{"compound": "monoclinic ordered Zr₀.₇₅Ti₀.₂₅AuAl", "space_group": "C2/m, No. 12", "method": "r2SCAN", "magnetic moment [μB per atom]": 0.1}
{"compound": "monoclinic Sr₆AsN", "space_group": "C2/m, No. 12", "system": "uniaxial [100] strain of -2%", "method": "r2SCAN", "volume [Å^3/atom]": 40}
{"compound": "tetragonal TaAsP", "space_group": "P4/nmm, No. 129", "method": "r2SCAN", "DOS within ~0.2 eV of E_F [states/eV per atom]": 0.343, "isotropically averaged Drude plasma energy [eV]": 4.939, "Drude ħω_p (ab-plane component) [eV]": 5.612, "intraband plasma frequency ω_p (E ∥ c) [eV]": 3.191, "ρ × λ (directional average) [10⁻¹⁶ Ω m²]": 13.82, "product of resistivity and electron mean free path in the ab plane [10⁻¹⁶ Ω m²]": 11.10}
{"compound": "monoclinic Ca₃AlGa₂Si₂NbO₁₄", "space_group": "C2, No. 5", "method": "r2SCAN", "total (electronic + ionic) dielectric constant": 20}